DFT results

With r2SCAN, we obtain for Na3AuB3H3 (Im-3) a density of 2.75 g cm⁻³, an energy relative to competing phases of 98 meV per atom, an energy of cohesion of 3.45 eV/atom and a DOS(EF) of 0.09 per eV per atom.
With PBEsol, we obtain for Ti2NbGeC (Cmcm) an E_f of -0.79 eV/atom.